Computed values

When monoclinic NaAgPbSe2 [P2/c] is calculated with BEEF-vdW (remark: doubtful: it includes the strain energy of another functional's geometry), the enthalpy of formation is -0.56 eV per atom.
We ran DFT-PBEsol on tetragonal ordered Sn0.5Ge0.5O2 [I-4] and found that its enthalpy of formation is -1.49 eV per atom.
We ran DFT-PBEsol on monoclinic Ag3Cl5 [C2/m] and found that its enthalpy of formation is -0.44 eV per atom.
When Pt6InSb [P4/mmm] is calculated with DFT (r2SCAN), the enthalpy of formation is -0.33 eV per atom.
When HfTaZr [Imma] is calculated with DFT (r2SCAN), the enthalpy of formation is 0.31 eV per atom.
When rhombohedral ordered Mg0.2Cd0.4Hg0.4S [R3m] is calculated with DFT-PBEsol, the enthalpy of formation is -0.60 eV per atom.
We ran TPSS on trigonal SrCd5P4 [P-3m1] (remark: doubtful: it includes the strain energy of another functional's geometry) and found that its enthalpy of formation is -0.28 eV per atom.
When orthorhombic Au4Ag3 [Immm] is calculated with DFT (r2SCAN), the enthalpy of formation is -0.07 eV per atom.
As measured, CaC2 (α) has a formation enthalpy of -0.217 eV/atom (298 K). When CaC2-II [C2/c] is calculated with DFT (r2SCAN) (remark: doubtful: it includes the strain energy of another functional's geometry), the enthalpy of formation is -0.21 eV per atom.
When monoclinic ordered SnS1.5Se0.5 [C2/m] is calculated with rev-vdW-DF2, the enthalpy of formation is -0.46 eV per atom.
When orthorhombic Ni3Fe2Co [Amm2] is calculated with DFT-PBEsol, the enthalpy of formation is -0.01 eV per atom.
When trigonal ordered GaTe0.5S0.5 [P3m1] (P3m1-ordered, unlike-pair fraction 33%) is calculated with PET-OMAD-S+D3(BJ) (machine-learned potential), the enthalpy of formation is -0.43 eV per atom.
We ran vdW-DF2 on rhombohedral VFe4AlSi2 [R-3m] (R-3m-ordered, unlike-pair fraction 50%) (remark: doubtful: it includes the strain energy of another functional's geometry) and found that its enthalpy of formation is -0.27 eV per atom.
When orthorhombic ordered CsRbTe0.5Se0.5 [Aem2] is calculated with DFT (r2SCAN), the enthalpy of formation is -1.24 eV per atom.
When rhombohedral ordered Ge1.5Sn0.5C3 [R3m] is calculated with r2SCAN+rVV10, the enthalpy of formation is 0.81 eV per atom.
We ran PET-OMat-S (machine-learned potential) on Ni3Cu5 [P4mm] and found that its enthalpy of formation is 0.01 eV per atom.
When L12 Pt3Ge [Pm-3m] is calculated with SevenNet-l3i5 (machine-learned potential), the enthalpy of formation is -0.27 eV per atom.
We ran DFT-PBEsol on monoclinic Gd6GeTe3Se2 [C2/m] (remark: not the ground state) and found that its enthalpy of formation is -1.58 eV per atom.
When MgNa2SiSe4 [I-42m] is calculated with DFT (LDA), the enthalpy of formation is -0.86 eV per atom.
We ran hybrid DFT (HSE06) on MgHgSi2P4 [I-4] (remark: doubtful: it includes the strain energy of another functional's geometry) and found that its enthalpy of formation is -0.32 eV per atom.
We ran SevenNet-0 (machine-learned potential) on monoclinic Hf2S3 [C2/m] and found that its enthalpy of formation is -1.58 eV per atom.
We ran SCAN on triclinic MgIn2SnAs4 [P1] (remark: doubtful: it includes the strain energy of another functional's geometry) and found that its enthalpy of formation is -0.34 eV per atom.
When tetragonal Mg2NaAlSe4 [I-42m] is calculated with WC (remark: doubtful: it includes the strain energy of another functional's geometry), the enthalpy of formation is -1.12 eV per atom.
We ran DFT (r2SCAN) on trigonal Mn5W4 [P-3m1] (remark: doubtful: it includes the strain energy of another functional's geometry) and found that its enthalpy of formation is 0.30 eV per atom.
When Co2PdFe2 [C2/m] is calculated with PET-OMat-S (machine-learned potential), the enthalpy of formation is 0.02 eV per atom.
We ran r2SCAN+D3(BJ) on trigonal ordered Na0.5Li0.5TaS2 [P-3m1] and found that its enthalpy of formation is -1.51 eV per atom.
We ran MACE-MPA-0 (machine-learned potential) on Co3In2B2 [Cmmm] and found that its enthalpy of formation is -0.02 eV per atom.
When orthorhombic CuIrSnSe4 [Imma] is calculated with DFT-PBEsol, the enthalpy of formation is -0.35 eV per atom.
When CuAgZnBr4 [P1] (P1 order with 50% unlike pairs) is calculated with DFT (r2SCAN), the enthalpy of formation is -0.75 eV per atom.
We ran SevenNet-0 (machine-learned potential) on chromium aluminum carbide MAX phase [P63/mmc] and found that its enthalpy of formation is -0.29 eV per atom.
When triclinic C10H8Br2F2N2Pd [P-1] is calculated with DFT (LDA) (remark: doubtful: it includes the strain energy of another functional's geometry), the enthalpy of formation is -0.25 eV per atom.
When tetragonal Ir3P2 [P-4m2] is calculated with DFT-PBEsol, the enthalpy of formation is -0.34 eV per atom.